First-principles data

formula, symmetry, case, method, remark, result, measured
Mg2HfBiO6, "R3, #146", -, SevenNet-0 (machine-learned potential), -, elastic tensor component C44 63.98 GPa; VRH Poisson's ratio 0.287; longitudinal wave velocity of the polycrystalline aggregate 5.411 km/s; transverse sound velocity vt of the polycrystalline aggregate 2.959 km/s; elastic Debye temperature θD 424.5 K, -
CeCu2Al3, "P6/mmm, #191", -, SevenNet-0 (machine-learned potential), -, elastic tensor component C44 37.71 GPa; VRH Poisson's ratio 0.345; longitudinal wave velocity of the polycrystalline aggregate 5.044 km/s; transverse sound velocity vt of the polycrystalline aggregate 2.450 km/s; elastic Debye temperature θD 318.1 K, -
Mg2Pt9Pd, "P4/mmm, #123", -, PET-OMat-S (machine-learned potential), -, elastic tensor component C44 85.98 GPa; VRH Poisson's ratio 0.341; longitudinal wave velocity of the polycrystalline aggregate 4.075 km/s; transverse sound velocity vt of the polycrystalline aggregate 2.000 km/s; elastic Debye temperature θD 268.2 K, -
MgSn4S5, I4/m, -, MACE-MPA-0 (machine-learned potential), doubtful: the cell is unstable against strain in DFT, elastic tensor component C44 2.37 GPa; VRH Poisson's ratio 0.389, -
lanthana, "P-3m1, #164", constrained to the Pu2O3 lattice, PET-OMat-S (machine-learned potential), -, elastic tensor component C44 83.05 GPa; VRH Poisson's ratio 0.360; longitudinal wave velocity of the polycrystalline aggregate 6.040 km/s; transverse sound velocity vt of the polycrystalline aggregate 2.826 km/s; elastic Debye temperature θD 387.8 K, unstrained La2O3 (P-3m1): Debye temperature 433 K
CdZr2Mo, "P4/mmm, #123", -, PET-OMat-S (machine-learned potential), -, elastic tensor component C44 18.94 GPa; VRH Poisson's ratio 0.370; longitudinal wave velocity of the polycrystalline aggregate 4.148 km/s; transverse sound velocity vt of the polycrystalline aggregate 1.883 km/s; elastic Debye temperature θD 230.5 K, -
Ti3Cr2C2N3, I4mm, -, PET-OMat-S (machine-learned potential), -, elastic tensor component C44 111.6 GPa; VRH Poisson's ratio 0.244; longitudinal wave velocity of the polycrystalline aggregate 8.561 km/s; transverse sound velocity vt of the polycrystalline aggregate 4.983 km/s; elastic Debye temperature θD 778.2 K, -
YCo2P2, "I4/mmm, #139", -, PET-OMat-S (machine-learned potential), -, elastic tensor component C44 108.3 GPa; VRH Poisson's ratio 0.238; longitudinal wave velocity of the polycrystalline aggregate 6.582 km/s; transverse sound velocity vt of the polycrystalline aggregate 3.860 km/s; elastic Debye temperature θD 530.8 K, -
ZnSb2Te, "R3m, #160", -, rev-vdW-DF2, -, elastic tensor component C44 15.88 GPa; VRH Poisson's ratio 0.283, -
YCo2As2, "I4/mmm, #139", -, PET-OMat-S (machine-learned potential), -, elastic tensor component C44 54.22 GPa; VRH Poisson's ratio 0.283; longitudinal wave velocity of the polycrystalline aggregate 5.091 km/s; transverse sound velocity vt of the polycrystalline aggregate 2.801 km/s; elastic Debye temperature θD 369.5 K, -
Ta3Cr2, "I4/mmm, #139", -, SevenNet-l3i5 (machine-learned potential), -, elastic tensor component C44 8.25 GPa; VRH Poisson's ratio 0.458; longitudinal wave velocity of the polycrystalline aggregate 4.031 km/s; transverse sound velocity vt of the polycrystalline aggregate 1.123 km/s; elastic Debye temperature θD 152.6 K, -
Mg4ScAg5, P4/mmm, -, PET-OMat-S (machine-learned potential), -, elastic tensor component C44 43.35 GPa; VRH Poisson's ratio 0.311; longitudinal wave velocity of the polycrystalline aggregate 4.108 km/s; transverse sound velocity vt of the polycrystalline aggregate 2.153 km/s; elastic Debye temperature θD 268.9 K, -
cesium dibromoiodide, "P6_3/mmc, #194", -, r2SCAN, -, elastic tensor component C44 -0.55 GPa, -
NiS2, P-3m1, -, LDA, doubtful: it relaxed to a cell whose proportions differ from the given one's by over 8%, elastic tensor component C44 26.96 GPa; VRH Poisson's ratio 0.289, -
MnCo2Ga3, "P4/mmm, #123", -, PET-OMat-S (machine-learned potential), -, elastic tensor component C44 90.53 GPa; VRH Poisson's ratio 0.300; longitudinal wave velocity of the polycrystalline aggregate 5.217 km/s; transverse sound velocity vt of the polycrystalline aggregate 2.788 km/s; elastic Debye temperature θD 399.8 K, -
YCrPd6, "P4/mmm, #123", -, PET-OMat-S (machine-learned potential), not the ground state, elastic tensor component C44 76.51 GPa; VRH Poisson's ratio 0.305; longitudinal wave velocity of the polycrystalline aggregate 4.496 km/s; transverse sound velocity vt of the polycrystalline aggregate 2.382 km/s; elastic Debye temperature θD 313.0 K, -
Zn2HfSiO6, "R3, #146", -, HSE06, -, elastic tensor component C44 113.6 GPa; transverse sound velocity vt of the polycrystalline aggregate 3.956 km/s; elastic Debye temperature θD 610.5 K, -
Hf6VSb2, "P-62m, #189", -, MACE-MPA-0 (machine-learned potential), -, elastic tensor component C44 70.59 GPa; VRH Poisson's ratio 0.310; longitudinal wave velocity of the polycrystalline aggregate 3.704 km/s; transverse sound velocity vt of the polycrystalline aggregate 1.945 km/s; elastic Debye temperature θD 234.1 K, -
NiCo6Pt, "P-6m2, #187", -, PBEsol, -, elastic tensor component C44 106.4 GPa; VRH Poisson's ratio 0.289; longitudinal wave velocity of the polycrystalline aggregate 5.985 km/s; transverse sound velocity vt of the polycrystalline aggregate 3.260 km/s; elastic Debye temperature θD 485.5 K, -
Pd9NiSb2, "P4/mmm, #123", -, PET-OMat-S (machine-learned potential), -, elastic tensor component C44 60.21 GPa; VRH Poisson's ratio 0.364; longitudinal wave velocity of the polycrystalline aggregate 4.347 km/s; transverse sound velocity vt of the polycrystalline aggregate 2.009 km/s; elastic Debye temperature θD 268.4 K, -
Ru7Ir3, "P-6m2, #187", -, PET-OMat-S (machine-learned potential), -, elastic tensor component C44 141.3 GPa; VRH Poisson's ratio 0.270; longitudinal wave velocity of the polycrystalline aggregate 5.953 km/s; transverse sound velocity vt of the polycrystalline aggregate 3.342 km/s; elastic Debye temperature θD 459.6 K, -
HfMoSe4, "P-3m1, #164", -, rVV10, -, elastic tensor component C44 16.10 GPa; VRH Poisson's ratio 0.228, -
Y3Zn2Ga, "P-3m1, #164", -, SevenNet-0 (machine-learned potential), -, elastic tensor component C44 19.14 GPa; VRH Poisson's ratio 0.357; longitudinal wave velocity of the polycrystalline aggregate 3.977 km/s; transverse sound velocity vt of the polycrystalline aggregate 1.873 km/s; elastic Debye temperature θD 220.8 K, -
Sr6IrO, P-31m, -, SevenNet-l3i5 (machine-learned potential), -, elastic tensor component C44 6.34 GPa; VRH Poisson's ratio 0.363; longitudinal wave velocity of the polycrystalline aggregate 3.117 km/s; transverse sound velocity vt of the polycrystalline aggregate 1.446 km/s; elastic Debye temperature θD 142.4 K, -